Simulation summary

Q: What does DFT-r2SCAN give for MgTi4O9 (magnesium titanium oxide) (C2/m)?
A: The free path beyond which half of the heat is carried at 300 K by the Boltzmann equation in r2SCAN is 5.8 nm, the mean lattice thermal conductivity with one isotope of each element at 300 K by the Boltzmann equation in r2SCAN is 3.45 W/(m K) and the share of the heat-carrying phonons' scattering that is by four-phonon collisions at 300 K by the Boltzmann equation in r2SCAN is 11.1 %.

Q: What does DFT-r2SCAN give for Ag4TeSe2 (C2/m)?
A: The bulk modulus is 38 GPa.